Calculated properties

| crystal | space group | system | functional | remark | result |
|---|---|---|---|---|---|
| amorphous In-Ga-Zn oxide (In:Ga:Zn = 1:3:2) | - | O atom (bonded to 1 In, 2 Ga and 1 Zn; 2.23 Å from the defect) at an O vacancy holding one H (charge -1; as H on metal; the missing O was bonded to 3 Ga and 1 Zn; nearest metals Ga at 2.0 Å, Ga at 2.2 Å, Ga at 2.4 Å, Zn at 2.4 Å and Ga at 3.0 Å) | LAK on r²SCAN geometries | such values missed their lab check; a learned potential made the glass; it may ionize in a larger cell; metals trap two of the electrons, and in HSE06 such forms are almost never as stable as charge +1; includes a lasting rearrangement of the glass | quadrupole coupling C_Q of ¹⁷O -2.72 MHz |
| isolated slab with 6 metal-atom layers built from bulk P42/nmc ZrO2 in the (110) orientation | - | indexed on a 3.6 × 3.6 × 5.2 Å cell, with 2 × (O replaced by NH) on each face per 26 Å² cell | LDA on r²SCAN+rVV10 geometries | not checked against measurements; it may have no barrier to the lower form; sensitive to the arrangement of H; only metastable | magnitude of the difference between its faces' vacuum levels 0.01 eV |
| 3C-SiC | F-43m | B on Si's site next to B on Si's site, in its lowest form at each charge | DD-r²SCAN | not checked against measurements | lowest principal value of the elastic dipole (positive if it expands the crystal) (charge 0) -20.6 eV; middle principal value of the elastic dipole (positive if it expands the crystal) (charge 0) -16.6 eV; highest principal value of the elastic dipole (positive if it expands the crystal) (charge 0) -4.8 eV |
| Ru(0001)-p(2×2)-O (θ = 1/4, hcp sites) | - | C atom (in C8H13Pt; bonded to 3 C and Pt) of the adsorbed product of the step Pt(MeCp)Me3 → Pt(MeCp)Me2* + Me*, coverage 0.99 per nm² | PBEsol ΔSCF on r²SCAN+rVV10 geometries | its lab check passed, but had no case like this; the product may have lower forms | core-level C 1s binding energy (from the Fermi level, calibrated to one measured line) 284.93 eV |